{"compound": "H|Ge1Si1|H at −2% strain with 5×10¹² electrons per cm²", "method": "Our DFT code (LDA, rigid bands)", "Stark shift of E_g [meV]": 52}
{"compound": "Br/Ge2/CH3 under 2.5% compressive strain with an electron density of 1.2×10¹³ cm⁻²", "method": "Our DFT code (LDA, charged gate)", "Stark shift of E_g [meV]": 18, "CET [nm]": 1.76}
{"compound": "CH3/Ge2Si1/H stack (strain +1.5%, hole sheet density 8E12 cm-2)", "method": "VASP (PBE, rigid bands)", "Stark shift of E_g [meV]": 47, "CET [nm]": 1.73}
{"compound": "H|Si2Ge1|H at +2% strain with 12×10¹² holes per cm²", "method": "r2SCAN", "Stark shift of E_g [meV]": -95, "CET [nm]": 1.87}
{"compound": "Cl|Si1Ge3Si1|NC at −2% strain with 24.5×10¹² holes per cm²", "method": "Quantum ESPRESSO (PBE, charged gate)", "Stark shift of E_g [meV]": -30}
{"compound": "CN|Ge2|H at −1.7% strain with 25×10¹² electrons per cm²", "method": "Our DFT code (LDA, rigid bands)", "Stark shift of E_g [meV]": 11, "voltage on the gate [V]": -1.34, "CET [nm]": 1.94}